Calculated properties

compound & case & theory & remark & result \\
\hline
silanol-terminated SiO2(101) in the α-cristobalite structure, αOH = 4.9 OH/nm² (single silanols only) & reaction O-H* + Hf(NEtMe)4 → O-Hf(NEtMe)3* + HNEtMe (first ligand exchange), 1.63 nm² cell & rev-vdW-DF2//r2SCAN+rVV10 & not checked against measurements & E_ads of the unreacted molecule (negative = bound) -1.13 eV; overall reaction energy at the best site found, separated reactants to separated products -1.83 eV \\
bare Si(001)-2×1 surface & reaction PH3(g) → PH2* + H* (dissociative adsorption) at facing atoms of two dimer rows (bare Si and bare Si), 2.36 nm² cell & RPBE//r2SCAN+rVV10 & not checked against measurements & E_ads of the unreacted molecule (negative = bound) -0.71 eV \\